DFT results

Q: What does r²SCAN+rVV10 with HSE06 band edges give for a beryllium atom occupying a cadmium lattice site (BeCd) in sphalerite-type cadmium telluride?
A: The only stable charge state is 0.00 e.

Task: estimate the HSE06 result for a hafnium atom occupying a zirconium lattice site (HfZr) in monoclinic zirconia (remark: a further charge may be stable).
Answer: only stable charge state 0.00 e

Task: estimate the HSE06 result for a nitrogen atom occupying an arsenic lattice site (NAs) in luzonite Ga$_3$AlAs$_4$ (ordered phase of the alloy).
Answer: only stable charge state 0.00 e

Q: What does r²SCAN+rVV10 with HSE06 band edges give for the lithium interstitial (Li$_{i}$) in arsenic triselenide (space group C2/m) (remark: the carriers may be the host's own; a lower state may be missing; a further charge may be stable; this method missed its lab check)?
A: The only stable charge state is 1 e.

Q: What does r²SCAN+rVV10 with HSE06 band edges give for the argon interstitial (Ar$_{i}$) in Bi$_3$SbTe$_6$ (space group R$\bar{3}$m) (ordered phase of the alloy) (remark: a lower state may be missing; this method missed its lab check)?
A: The only stable charge state is 0.00 e.

Task: estimate the DD-RSH-CAM result for a scandium atom occupying an indium lattice site (ScIn) in indium aluminum arsenide In$_3$AlAs$_4$ (space group P$\bar{4}$3m) (ordered phase of the alloy).
Answer: only stable charge state 0.00 e

Task: estimate the r²SCAN with HSE06 band edges result for a gadolinium atom occupying an aluminum lattice site (GdAl) in yttrium aluminum nitride YAl$_3$N$_4$ (space group Cm) (chemically ordered alloy, 2a site, 4 N neighbors, mean bond length 1.96 Å).
Answer: only stable charge state 0.00 e

Q: What does r²SCAN+rVV10 with HSE06 band edges give for the platinum interstitial (Pt$_{i}$) in galena (lead sulfide) (space group Fm$\bar{3}$m) (remark: a lower state may be missing; a further charge may be stable; this method missed its lab check)?
A: The only stable charge state is 0.00 e.

Task: estimate the HSE06 result for a cobalt atom occupying a zinc lattice site (CoZn) in magnesium zinc selenide MgZn$_7$Se$_8$ (space group F$\bar{4}$3m) (atomically ordered alloy, substitution at the 4b Wyckoff site, 4 neighbouring Se atoms, average site–Se distance 2.47 Å) (remark: this method missed its lab check).
Answer: only stable charge state 0.00 e

Q: What does HSE06 give for a phosphorus atom occupying an arsenic lattice site (PAs) in Al$_8$SbAs$_7$ (space group F$\bar{4}$3m) (ordered alloy, 24g site, 4 Al neighbours at a mean 2.47 Å)?
A: The only stable charge state is 0.00 e.

Task: estimate the HSE06 result for Se on S's site in zinc-blende ZnS (space group F-43m).
Answer: only stable charge state 0.00 e